Task: estimate the DFT-r2SCAN result for a Sr2Ru3O8(100) slab in C2/m.
Answer: E_surf 0.90 J m⁻²

Task: estimate the r2SCAN+rVV10 result for Be4Te3Se in P-4m2.
Answer: compression modulus 65 GPa

Q: What does DFT-r2SCAN give for Ti6BAs2 in P-62m?
A: The net spin moment is 0.00 μ_B/atom.

Q: What does DFT-r2SCAN give for spinel LiTi2O4?
A: The compression modulus is 140 GPa.

Task: estimate the DFT-HSE06 result for Al2Si2O7 in C2/c.
Answer: computed electronic band gap 7.25 eV

Q: What does DFT-r2SCAN give for a Bi13O20(211) slab in I23?
A: The E_surf is 0.46 J m⁻².

Q: What does DFT-HSE06 give for Cu2Al2Te3Se in C2?
A: The computed electronic band gap is 2.05 eV.

Task: estimate the DFT-r2SCAN result for PaO2 in Fm-3m.
Answer: formation energy per atom -3.83 eV per atom

Task: estimate the r2SCAN+rVV10 result for Cs2AgNbS4 in Fddd.
Answer: modulus of rigidity 8 GPa and Young's modulus E 20 GPa

Task: estimate the DFT-HSE06 result for Pb3AsI3 in P21/m.
Answer: computed direct band gap 1.00 eV

Q: What does DFT-HSE06 give for Ba4Bi2O in I4mm?
A: The computed electronic band gap is 1.07 eV.

Task: estimate the DFT-r2SCAN result for ZrMn6Ga2Sn4 in P6/mmm.
Answer: modulus of rigidity 59 GPa and Young's modulus E 144 GPa

Q: What does PBEsol+DMFT at 600 K with a fixed double counting give for Fe2Co2Al in R-3m (double counting: fixed, bands: pbesol, kelvin: 600)?
A: The relative DMFT spectral weight of the magnetic ions at the poorer gap edge (taken as 0 for no gap or a gap set by a wide band) is 0.00 %.

Task: estimate the DFT-r2SCAN result for Ta2Ni2Be15 in R-3m.
Answer: volume 9.0 Å³ per atom

Q: What does r2SCAN+D4 give for a C6O3N6(0001) slab in P63/m?
A: The E_surf is 0.09 J m⁻².

Q: What does DFT-r2SCAN give for Cu2Ga2Te3S in C2?
A: The net spin moment is 0.00 μ_B/atom.

Q: What does DFT-r2SCAN give for CrSi in P213 (remark: the magnetic order is undecided)?
A: The largest atom-resolved magnetic moment is 2.04 μ_B, the saturation magnetisation μ_0M_s is 0.28 T, the unsigned degree of spin polarisation at E_F is 6 % and the lowest energy among non-FM spin configurations, referenced to FM is -21 meV per magnetic atom.

Q: What does DFT-HSE06 give for Na6BaI8 in Fm-3m?
A: The computed electronic band gap is 4.64 eV.

Q: What does DFT-r2SCAN give for K2SiN2 in Ibam?
A: The volume is 16.5 Å³ per atom.

Task: estimate the r2SCAN+rVV10 result for a BI3(21-30) slab in P63/m.
Answer: E_surf 0.14 J m⁻²

Q: What does DFT-r2SCAN give for TbMgCo4 in F-43m?
A: The altermagnetic (AM) stabilisation energy ΔE = min(E_non-AM) − min(E_AM) is -237.0 meV per magnetic atom.

Task: estimate the r2SCAN+rVV10 result for CuAlGeTe4 in I-4.
Answer: mass per unit volume 5.49 g/cc, ΔE vs. competing phases -3 meV/atom and cohesion energy 3.39 eV per atom

Q: What does r2SCAN+rVV10 give for β-LiAsSe2?
A: The formation energy per atom is -0.64 eV per atom.

Q: What does DFT-r2SCAN give for NaLa2RuO6 in P21/c?
A: The computed electronic band gap is 1.44 eV.

Q: What does DFT-r2SCAN give for a LaPt2GaSi(100) slab in P4/nmm?
A: The E_surf is 1.22 J m⁻².

Q: What does DFT-r2SCAN give for Dy5Co19P12 in P-62m?
A: The modulus of rigidity is 110 GPa and the Young's modulus E is 278 GPa.

Q: What does DFT-r2SCAN give for the (110) surface of YVFe11 in Imm2?
A: The E_surf is 2.24 J m⁻².

Task: estimate the r2SCAN+rVV10 result for a CaAgSb(210) slab in Pnma.
Answer: E_surf 0.75 J m⁻²

Task: estimate the r2SCAN+rVV10 result for S in R-3.
Answer: formation energy per atom 0.04 eV per atom
In the lab, S (monoclinic, P21/c) shows a formation enthalpy of 0.3 kJ/mol (298 K, relative to rhombic S).

Q: What does PBEsol+DMFT at 600 K with U = 10 eV, paramagnetic give for Ba2Mn2O5 in Imma (u: 10.0, double counting: following, bands: pbesol, kelvin: 600)?
A: The DMFT bandgap E_g in the PM phase is 0.0 eV, the maximum persistent local magnetic moment along one axis in the paramagnetic state (DMFT) is 3.99 μ_B and the largest unscreened (instantaneous) local moment along one axis within DMFT is 4.12 μ_B.

Q: What does r2SCAN+U give for Cu7V6O19 in P-1?
A: The largest atom-resolved magnetic moment is 0.66 μ_B, the saturation magnetisation μ_0M_s is 0.00 T and the lowest energy among non-FM spin configurations, referenced to FM is -4 meV per magnetic atom.

Q: What does diffusion Monte Carlo on cohesion (with LDA's fixed nodes, against r2SCAN) give for BeSeO4 in I-4?
A: The change in cohesive energy on going from DFT to diffusion QMC is -0.08 eV per atom.